Task: estimate the DFT-HSE06 result for cesium potassium cobalt selenide (CsK2Co3Se6) (C2/m).
Answer: mean bond length at the K site for 6-fold coordination 3.319 Å and mean bond length at the Cs site for 6-fold coordination 3.357 Å

Q: What does DFT-HSE06 give for CsRbKAt3 (C2/m)?
A: The mean bond length at the K site for 6-fold coordination is 3.734 Å and the mean bond length at the Rb site for 6-fold coordination is 3.792 Å.